| Formula | Method | Segregation energy from the bulk [eV] | Shift of the electron barrier [eV] | Volume added by the dopant [Å³] |
|---|---|---|---|---|
| a-Ti0.62Si0.38/Si (contact sample 1, dopant: In_Si, plane 2, site 1, NN: 4 Si) | r²SCAN (VASP, relaxed, spin orbit: False) | -0.702 | 0.257 | 7.79 |